DFT results

Compound  Space group  Functional  Result
PaU$_{4}$O$_{10}$  I4/m, no. 87  hybrid DFT (HSE06)  computed band gap 0.00 eV
ZrMnSi  P-62m  DFT (r2SCAN)  volume-normalized absorption cross section of a small nanosphere in water (400–700 nm) 15 μm²/μm³; volume-normalized absorption cross section of a small nanosphere in water (700–1350 nm) 4.5 μm²/μm³